Computed values

RPBE-D3//r²SCAN+rVV10 gives AlMe2(OiPr) adsorbed on bare GaAs(110) (coverage 0.74 per nm², intact) (remark: the same calculation in r2SCAN+rVV10 missed its lab check; counts from the monomer, though the vapour can be largely dimers) an adsorption energy (negative if bound) of -1.39 eV.
PBEsol ΔSCF on r²SCAN+rVV10 geometries gives a C atom (in a molecule with no bond to the surface; bonded to O and Ru; one of 2 alike) of intact adsorbed RuCpEt(CO)2 on (101) surface of α-cristobalite SiO<sub>2</sub> with a single-silanol density of 4.9 nm⁻² (surface coverage 0.61 nm⁻²) (remark: its lab check passed, but had no case like this) a core-level C 1s binding energy (from the vacuum level of the adsorbate-free surface, calibrated to one measured line) of 292.92 eV.
r2SCAN meta-GGA predicts that aluminum antimonide (AlSb) (space group F-43m, No. 216) (stretched along [110], otherwise unconstrained) has a transverse strain (along [001], at 1% tensile strain) of -0.5 %, a transverse strain (along [001], at 2.5% tensile strain) of -1.1 %, a transverse strain (along [001], at 5% tensile strain) of -2.4 %, a transverse strain (along [001], at 7.5% tensile strain) of -3.6 %, a transverse strain (along [001], at 10% tensile strain) of -4.9 % and a transverse strain (along [001], at 12.5% tensile strain) of -6.3 %.
PBE0-D3(BJ)/SMD//B3LYP-D4 predicts that the Si-Si oxidation step for Si in HCl/H<sub>2</sub>O<sub>2</sub>/H2O solution (cluster model: SiF<sub>3</sub>-SiH<sub>3</sub>) (3 additional explicit water molecules, 1 M preassociated etchant, stepwise oxidation) (remark: this method missed its lab check; the change with temperature is unreliable) has a log10 of the Eyring rate per bond in s⁻¹ (80 °C, 1 mol/L of preassociated etchant) of 3.1.
r²SCAN+rVV10 predicts that a free-standing fluorite (Fm-3m) CeO<sub>2</sub>(100) slab with 6 cation layers (adsorbate density 1 HF/29 Å² on each face) (remark: not checked against measurements) has a change from the bulk in the spacing between cation layers 1 and 2 (counted from the surface, mean of both faces) of -0.2 %, a change from the bulk in the spacing between cation layers 2 and 3 (counted from the surface, mean of both faces) of 0.1 % and a change from the bulk in the spacing between cation layers 3 and 4 (counted from the surface, mean of both faces) of 0.0 %.
r2SCAN meta-GGA predicts that sphalerite-type AlN with Zn and Ge occupying 12.5% and 12.5% of the cation sublattice, respectively (0 GPa, Al<sub>36</sub>Zn<sub>6</sub>Ge<sub>6</sub>N<sub>48</sub> quasirandom supercell, single configuration) (remark: not checked against measurements) has a lattice constant a of 4.404 Å.
PBEsol on HSE06 geometries gives Mg on Hf's site next to Ta on Hf's site in HfZrO4 (space group Pc) (polar orthorhombic phase, Hf and Zr in alternate (001) planes, charge -2, spin 1/2, about C1 symmetry, nucleus: Hf with 7 O at 2.04 to 2.27 Å, 3.8 Å from the atom with the most spin) a net spin on the atom (in its Voronoi cell) of 0.007 electrons.
RPBE on r²SCAN geometries gives vacancy-mediated Li diffusion in tantalum hemicarbide (Ta<sub>2</sub>C) (space group P-3m1, No. 164) (substitutional on the Ta site, paired with a Ta vacancy, chemical potentials limited by the elemental phases or spontaneous vacancy formation, competing compounds neglected) (remark: the same calculation in r2SCAN missed its lab check; diffusion in real samples may be far faster) an activation energy of diffusion with equilibrium vacancies (Ta-rich) of 7.68 eV and an activation energy of diffusion with equilibrium vacancies (C-rich) of 6.69 eV.
HSE06 on r²SCAN geometries gives an O atom (bonded to 3 In and 1 Zn; 3.12 Å from the defect) at an O vacancy (charge +2; the missing O was bonded to 1 In and 3 Zn; nearest metals Zn at 2.1 Å, Zn at 2.1 Å, In at 2.5 Å, Zn at 2.8 Å and In at 3.3 Å) in amorphous In-Zn-O with In:Zn = 1:3 (remark: such values missed their lab check; a learned potential made the glass) a quadrupole coupling C_Q of ¹⁷O of 2.47 MHz.
r²SCAN on r²SCAN+rVV10 geometries gives the reaction Si-C + H2S → Si-SH + H-C of one molecule with one Si-C bond in non-crystalline SiC hydrogenated to 42 at.% H (cell formula Si<sub>40</sub>C<sub>44</sub>H<sub>60</sub>) (site: one bond selected for low TS energy, length: 1.9 Å, attacked Si neighbours: 4 C, leaving C neighbours: 4 Si, angles to the bond at C: 86°, 121°, 122°) (remark: the same calculation in r2SCAN+rVV10 missed its lab check on reaction energies; the glass is a bond-switching model) a reaction energy (from the free gas and the empty glass, negative if favourable) of 1.59 eV.
r²SCAN + T-matrix and Boltzmann transport predicts that interstitial N in diamond cubic Si (space group Fd-3m) (charge -1, no free-carrier scattering) (remark: this method missed its lab check on dopants that give free carriers; rough, as an atom is too loosely held to be harmonic; its structure depends on the supercell's size) has a threshold defect concentration (lowering the lattice thermal conductivity at 300 K by 10%) of 9.5e+18 cm⁻³ and a threshold defect concentration (lowering the lattice thermal conductivity at 300 K by 50%) of 1.9e+20 cm⁻³.
TASK predicts that Ga on Si's site near the interface of SiO2 on the polar faces of GaN (2.0 Å into the amorphous SiO2 from interface 1, the Ga face, (0001), of GaN against SiO2, at a site bonded to 4 O) (remark: one site in one model; shallow levels aren't counted) has a stable charge with the Fermi level at the VBM of GaN of 0.00 e and a stable charge with the Fermi level at the CBM of GaN of -1 e.